Q: What does DFT (r2SCAN) give for a (101)-oriented Zr₄CN surface (Imma) (C-terminated, with 4 Zr beneath)?
A: The electron work function is 4.99 eV.

Q: What does DFT (r2SCAN) give for a (001)-oriented ordered Mg₀.₅Zn₁.₅Hf surface (P4/mmm) (Mg-terminated, with Zn beneath)?
A: The electron work function is 3.54 eV.

Q: What does DFT (r2SCAN) give for a (110)-oriented Ti₄CN₃ surface (Pm3̄m) (terminated by a half layer of Ti₂N₂, with Ti₂CN beneath)?
A: The electron work function is 2.85 eV.

Q: What does DFT (r2SCAN) give for a (101̄0)-oriented ordered Hf₀.₅Zr₀.₅Zn₃ surface (P6̄m2) (terminated by 2 Zn, with Zn and Hf beneath)?
A: The electron work function is 4.39 eV.

Q: What does DFT (r2SCAN) give for a (101)-oriented Hf₂In surface (I4/mmm) (terminated by a half layer of In, with Hf beneath)?
A: The electron work function is 3.94 eV.

Q: What does DFT (r2SCAN) give for the (011) surface of GaIrS (Pmn21) (ending in S over Ir)?
A: The electron work function is 4.98 eV.

Q: What does DFT (r2SCAN) give for the (100) surface of ErRuSi (Pnma) (ending in Er over Ru)?
A: The electron work function is 2.73 eV.

Q: What does DFT (r2SCAN) give for a (001)-oriented BiFeOTe₂ surface (P1) (Te-terminated, with Fe beneath)?
A: The electron work function is 5.06 eV.

Q: What does DFT (r2SCAN) give for a (331)-oriented fcc palladium monohydride surface (terminated by a half layer of H, with Pd beneath)?
A: The electron work function is 4.99 eV.

Q: What does DFT (r2SCAN) give for a (101̄0)-oriented LiYGa₄ surface (P6̄m2) (terminated by Y (out of LiY), with 2 Ga beneath)?
A: The electron work function is 3.10 eV.

In experiments on As (R-3m), the work function is 4.79 eV (photoelectric).
Q: What does r²SCAN+rVV10 give for a (0001)-oriented gray arsenic surface (R3̄m) (As-terminated, with As beneath)?
A: The electron work function is 4.45 eV.

Task: estimate the DFT (r2SCAN) result for the (110) surface of Nb3Cr3C (Fd-3m) (ending in Cr over Nb2Cr3C).
Answer: electron work function 3.78 eV